Computed values

Within r²SCAN+U+rVV10, NiReF6 [#2] is found to have a formation energy of -2.11 eV per atom. Ca3Sb2 [#62] was studied in r²SCAN+rVV10, where its effective mass of electrons equals 1.30 m_e. LiGa(BO3)(OH)·H2O [#9] was studied in r²SCAN+rVV10, where its incompressibility equals 39 GPa. Na2Cu2ThSe4 [C2/m] was studied in DFT (r2SCAN), where its b-axis hole mass mh,b equals 0.33 m_e, its m* of holes at 10° from the a-axis equals 3.8 m_e and its hole effective mass at 10° from the c* axis equals 12 m_e. Within DFT (r2SCAN), V3WFe2 [#65] is found to have a V-projected spin moment magnitude from a calculation with spin-orbit coupling of 1.08 Bohr magnetons, a W-projected spin moment magnitude from a calculation with spin-orbit coupling of 0.39 Bohr magnetons and a total spin moment M_spin with spin–orbit coupling (SOC) of 1.19 μB per formula unit. Within DFT (r2SCAN), ordered CuSb0.5As0.5 [#38] is found to have a magnitude of the As quadrupole coupling constant of 124 MHz and a maximum arsenic nuclear quadrupole resonance (NQR) frequency of 61.8 MHz. Fr2Au2P2Se6 [#12] was studied in r²SCAN+rVV10, where its electron occupation of the 5d subshell per gold atom equals 9.6, its centroid of the occupied Au 5d PDOS (E_VBM = 0) equals -3.07 eV, its electron occupation of the 3p subshell per phosphorus atom equals 3.0, its electron occupation of the 4p subshell per selenium atom equals 4.5 and its centroid of the occupied Se 4p PDOS (E_VBM = 0) equals -2.35 eV. ZnV2O6 [C2/c] was studied in DFT (r2SCAN), where its formation energy equals -2.28 eV per atom. Mg5Ag4Bi [#123] was studied in DFT (r2SCAN), where its electronic DOS at the Fermi energy equals 0.28 per eV per atom. Sr2Pd6GeBi [#12] was studied in DFT (r2SCAN), where its electronic DOS at the Fermi energy equals 0.42 per eV per atom. Within DFT (r2SCAN), Na2MnIr2S6 [#12] is found to have a formation energy of -0.84 eV per atom. Within DFT (r2SCAN), Y4GaAlO [Cmcm] is found to have an imaginary part of the interband dielectric function at 0.5 eV of 25, an imaginary part of the interband dielectric function at 0.75 eV of 37, an imaginary part of the interband dielectric function at 1 eV of 36, an imaginary part of the interband dielectric function at 1.25 eV of 34, an imaginary part of the interband dielectric function at 1.5 eV of 22 and an imaginary part of the interband dielectric function at 2 eV of 15. Within DFT (r2SCAN), Sc3Sn4 [#63] is found to have a CIE 1976 lightness of 76, an a* coordinate in CIELAB color space of 0.00, a color parameter b* of -1 and a C* (CIELAB color) of 1. Within DFT (r2SCAN), La2Co12Si7 [P-6] is found to have a first-neighbor distance r(Co–Si) of 2.17 Å, a first-neighbor distance r(La–Co) of 3.01 Å and a first-neighbor distance r(La–Si) of 3.03 Å. Ca2YTaO6 [#7] was studied in DFT (r2SCAN), where its cohesion energy calculated with SO coupling equals 6.74 eV per atom. Within DFT (r2SCAN), TiVS2 [#51] is found to have a formation energy of -1.40 eV per atom. Y7OsBr12 [#148] was studied in r²SCAN+rVV10, where its formation energy equals -1.80 eV per atom. Sr2Zn3AlSi4 [P-4m2] was studied in DFT (r2SCAN), where its Vzz(Sr) equals 1.82 ×10²¹ V/m², its (Vxx − Vyy)/Vzz at the Sr site equals 0.17, its magnitude of the Sr quadrupole coupling constant equals 13.4 MHz, its maximum strontium nuclear quadrupole resonance (NQR) frequency equals 2.23 MHz, its Vzz(Al) equals -1.35 ×10²¹ V/m² and its (Vxx − Vyy)/Vzz at the Al site equals 0.00. CeEuB8 [Cmmm] was studied in DFT (r2SCAN), where its bare plasma frequency ωpl equals 1.47 eV, its square root of the mean-square Fermi velocity equals 1.71 ×10⁵ m/s, its ρλ equals 43.0 ×10⁻¹⁶ Ω m², its minimum plasma frequency equals 1.18 eV, its largest intraband plasma frequency equals 1.91 eV and its best-axis ρλ equals 27.4 ×10⁻¹⁶ Ω m². Within r²SCAN shifted to the HSE06 gap, RbCuZnS2 [#67] is found to have a photon energy hν at the 1 per micron onset of direct absorption of 3.64 eV, a computed excess of the optical onset over the energy gap of 0.27 eV, a photon energy hν at the 10 per micron onset of direct absorption of 4.11 eV, a direct absorption coefficient at 589 nm of 0.00 per μm and a limiting efficiency of a 0.5-micrometre-thick solar cell based on the direct absorption spectrum of 0.9 %. Within hybrid DFT (HSE06), V9Se8 [#1] is found to have a computed band gap of 0.80 eV. KAgThS3 [Cmcm] was studied in r²SCAN+rVV10, where its centroid of the occupied Th 5f PDOS (E_VBM = 0) equals -1.09 eV, its electron occupation of the 3p subshell per sulfur atom equals 4.7 and its centroid of the occupied S 3p PDOS (E_VBM = 0) equals -1.79 eV. Within r²SCAN+rVV10, InSbBr4 [C2/c] is found to have an average atomic basin volume of indium from Bader analysis of 30.3 Å3, an average atomic basin volume of antimony from Bader analysis of 22.4 Å3 and an average atomic basin volume of bromine from Bader analysis of 36.4 Å3. Within DFT (r2SCAN), Ra2Pt3O8 [C2/m] is found to have an electron effective mass me* along the b direction of 2.5 m_e, an electron mass 2° off the c-axis of 4.1 m_e and an electron effective mass at 2° from the normal to the bc plane of 6.7 m_e. HfMn6GaGe5 [#183] was studied in DFT (r2SCAN), where its volume per atom equals 14.1 Å³/atom. CaSnSiS4 [#11] was studied in r²SCAN + SOC, where its spin-splitting energy ΔE (VB) equals 0.00 meV, its linear-in-k valence-band spin-splitting parameter equals 0.00 eV Å, its magnitude of the conduction-band spin splitting equals 0.00 meV and its linear spin-splitting coefficient of the conduction band equals 0.00 eV Å. Within DFT (r2SCAN), Y5Ir [C2/m] is found to have a volume per atom of 29.1 Å³/atom. Within DFT (r2SCAN), columbite CaNb2O6 is found to have an electron occupation of the 4d subshell per niobium atom of 2.5, a centroid of the occupied Nb 4d PDOS (E_VBM = 0) of -3.15 eV, an electron occupation of the 2p subshell per oxygen atom of 4.9 and a centroid of the occupied O 2p PDOS (E_VBM = 0) of -1.83 eV. ScIrIn5 [#123] was studied in DFT (r2SCAN), where its ρλ product along the least favorable axis equals 23.7 ×10⁻¹⁶ Ω m². Within r²SCAN+rVV10, K2TlUS4 [#10] is found to have a conduction-band density-of-states effective mass of 17 m_e, a 300 K effective density of conduction-band states NC of 1.8e+21 per cm³, a separation between the lowest conduction band and the next one of the same spin of 0.02 eV, a hole effective mass of 1.0 m_e, a mh* (DOS) of 1.3 m_e and a 300 K effective density of valence-band states NV of 3.8e+19 per cm³. Within DFT (r2SCAN), Cu5InGe [#123] is found to have an imaginary part of the interband dielectric function at 3 eV of 8.2 and an imaginary part of the interband dielectric function at 5 eV of 6.3. Within DFT (r2SCAN), Nd3AgSiS7 [#173] is found to have a B/G of 1.96, a longitudinal sound velocity vL of 4.93 km/s, a shear sound velocity of 2.72 km/s, an average elastic wave velocity vm of 3.03 km/s, a θD of 321 K and a minimal lattice thermal conductivity (k_min) of 0.73 W/(m·K).